When the initial uptake of HfCl4 after the inhibitor butanethiol (100 Pa; a full layer wherever it stays) on Cu2O(100) with 5.6 bridging OH per nm² (a model of copper's native oxide) versus amorphous SiO2 with 4.1 OH per nm² (precursor at 10 Pa) is calculated with transition-state theory on HSE06-D3(BJ)//r2SCAN+rVV10 (no better than guessing on published processes) (remark: r2SCAN+rVV10 missed its lab check on sticking probabilities; first steps on ideal surfaces, not a film's selectivity; one patch of a glass that a learned potential made; the slab has a lower form; this approach missed its lab check on selectivity; uptake on oxidised Cu may be too low), the log10 of the uptake rate on oxidised Cu over that on SiO2 (150 °C) is -43.3, the log10 of the uptake rate on oxidised Cu over that on SiO2 (250 °C) is -35.8 and the log10 of the uptake rate on oxidised Cu over that on SiO2 (350 °C) is -30.7.